Simulation summary

Experiment gives TiC (Fm-3m) a mean surface energy of 1.19 J/m² (polycrystal). According to rSCAN, the B1 TiC(110) surface (thickness t = 9.1 Å) (remark: doubtful: it includes the strain energy of another functional's geometry) has a surface energy of 3.92 J/m2.
At the PBE+D3(BJ) level, Si substituting for Al (next to 2 P and 2 Sb) in Al3PSb2 (Imm2) (16.7% Si) shows a calculated gap between filled and empty levels of 0.000 eV.